DFT results

formula & symmetry & case & theory & result \\
\hline
Nb2W2Mo & Fmm2, No. 42 & (110) surface, 7.8 Å thick layer & HISS & work function Φ 3.99 eV \\
SrAu2Cu & R-3m, No. 166 & silver incorporated on the copper sublattice (AgCu), sublattice concentration 1/8 & PBEsol & near-Fermi-level density of states (DOS, window half-width ≈ 0.4 eV) 0.303 states/eV per atom \\